Calculations on Bi$_4$Pt$_4$Ti$_3$ (I$\bar{4}$2m) (under biaxial strain of +2% in the (100) plane, other dimensions fixed) with PET-OMAD-S (machine-learned potential) yield an energy relative to the unstrained cell of 12.66 meV/atom and a mean in-plane stress, positive in tension of 4.315 GPa.
Calculations on SSb (P$\bar{3}$m1) (biaxial ε$_∥$ = -1%, (0001) plane) with PBEsol+D3 (remark: doubtful: it relaxed to a cell whose proportions differ from the given one's by over 8%) yield an energy relative to the unstrained cell of 1.502 meV/atom and a mean in-plane stress, positive in tension of -0.998 GPa.